First-principles data

PET-MAD-S 1.6 (machine-learned potential) run on TiW₅ (Cmmm) finished: formation enthalpy = -0.08 eV atom⁻¹
non-SCC DFTB+LJ (tight binding) run on w-BN (P63mc), (10-10) surface, 13.3 Å film finished: surface energy σ = 1.16 J m⁻²
AM05 run on ZrNi2 (Fd-3m) finished: D(E) averaged from about 0.4 eV below to about 0.4 eV above EF = 1.015 states/eV per atom
GGA-PBE run on diamond cubic silicon (Fd-3m), neutral native Si interstitial, cell size N_atoms = 32 finished: theoretical widest band gap in the vicinity of the Fermi level = 0.504 eV, theoretical gap between the highest occupied and lowest unoccupied levels = 0.000 eV [experiment: undoped Si (diamond structure, Fd-3m): band gap = 1.1 eV (0 K)]
GGA-PBEsol run on TaNbO5 (Cm), (010) surface, 9.6 Å film finished: IP = 6.19 eV
LDA run on aluminum monoxycarbide (P-6m2), (11-20) facet, film 3.4 angstroms in thickness finished: IP = 5.72 eV
GGA-PBE run on YAlSi (Cmcm), (100) facet, film 4.0 angstroms in thickness (remark: doubtful: it includes the strain energy of another functional's geometry) finished: surface energy σ = 1.25 J m⁻²
rev-vdW-DF2 run on Ni₂P₂As₃F₃ (Cm) (remark: doubtful) finished: D(E) averaged from about 0.2 eV below to about 0.2 eV above EF = 0.246 states/eV per atom
PET-MAD-S 1.6+D3(BJ) (machine-learned potential) run on Bi₄S₃Te₃ (Cm) finished: min. optical phonon freq. at Γ (imag. as negative) = 31.00 cm^-1
rev-vdW-DF2 run on WMoTe₄ (Pmmn), nanosheet, 2-layer slab finished: cleaving energy = 0.38 J m⁻²
rSCAN run on TaVO₅ (P2₁/m), (010) facet, film 3.7 angstroms in thickness finished: theoretical minimum direct energy gap = 2.121 eV
SCAN run on NaBeAs (P6₃/mmc), (11-20) facet, film 7.6 angstroms in thickness finished: theoretical minimum direct energy gap = 2.033 eV
GGA-PBEsol run on rock-salt zinc oxide, (001) facet, film 10.7 angstroms in thickness finished: IP = 5.16 eV [experiment: ZnO (P63mc): ionisation energy = 7.3 eV (n-type, depends on adsorbed gases)]
GGA-PBEsol run on W₅Mo (Cmmm) finished: D(E) averaged from about 0.2 eV below to about 0.2 eV above EF = 0.504 states/eV per atom
HSEsol run on Bi₄Sb₂Te₉, nanosheet finished: EA = 4.35 eV
PBEsol+D3(BJ) run on MgZnGeO₄ (Imma) (remark: doubtful: it includes the strain energy of another functional's geometry) finished: formation enthalpy = -2.02 eV atom⁻¹
LDA run on LaMn2Si2 (I4/mmm), (101) surface, 11.1 Å film finished: net spin moment = 0.89 μ_B/atom
GGA-PBEsol run on TaMoC₂ (P-6m2) finished: K0 = 337 GPa
r²SCAN run on In₃GaSe₃S₃ (P1) (remark: doubtful: it includes the strain energy of another functional's geometry) finished: formation enthalpy = -0.65 eV atom⁻¹
optB88-vdW run on RhPtO₄ (Cmmm), In dopant on a Rh site, 1 out of 4 finished: D(E) averaged from about 0.4 eV below to about 0.4 eV above EF = 0.553 states/eV per atom
LDA run on HfTi₅N₆ (P-1) finished: D(E) averaged from about 0.4 eV below to about 0.4 eV above EF = 0.401 states/eV per atom
GGA-PBEsol run on NaCoF₄ (Cmmm), (010) facet, film 10.7 angstroms in thickness finished: IP = 7.07 eV
PET-OMat-S (machine-learned potential) run on CsRb₃Ga₄S₈ (C2) finished: formation enthalpy = -1.04 eV atom⁻¹
GGA-PBE run on YHfZr2 (P3m1), neutral Hf interstitial, 48-atom cell finished: D(E) averaged from about 0.4 eV below to about 0.4 eV above EF = 1.117 states/eV per atom
PBE+D3(BJ) run on Sn2ZnO3 (P21/m) finished: average electron effective mass = 0.52 m_0
SCAN run on bismuth arsenide (R3m), (11-20) facet, film 16.7 angstroms in thickness (remark: doubtful: it includes the strain energy of another functional's geometry) finished: surface energy σ = 0.52 J m⁻²
HSE06@PBE run on cesium hexafluoroantimonate (R-3), (11-20) facet, film 8.2 angstroms in thickness finished: theoretical minimum direct energy gap = 7.554 eV
GGA-PBEsol run on Mo₃WS₄Te₄, nanosheet finished: theoretical band-gap energy = 0.98 eV
LDA run on InGa₂AlO₆ (R3), Cd dopant on an Al site, 1 out of 4 finished: total spin moment per cell = 1 μ_B, highest spin moment of any atom = 0.091 μ_B
MS2 run on α-germanium, (001) facet, film thickness: 5.7 Å, termination: H finished: theoretical band-gap energy = 2.25 eV
PET-OMAD-S (machine-learned potential) run on ZrSiC₂ (P6₃mc), (11-20) facet, film 8.4 angstroms in thickness finished: surface energy σ = 1.33 J m⁻²
HSE06@PBE run on zinc-blende silicon carbide finished: theoretical minimum direct energy gap = 5.769 eV [experiment: smallest direct gap = 6.0 eV (3C, 298 K)]